DFT results

formula & system & functional & remark & energy change on moving the solute from a substitutional site in bulk Ru to the segregation site [eV] \\
\hline
W at the Σ7 (0001) twist grain boundary in hcp Ru & substituting for Ru 1.1 Å from the boundary plane, one solute atom per 1.33 nm² & r2SCAN & this method missed its lab check & -0.16 \\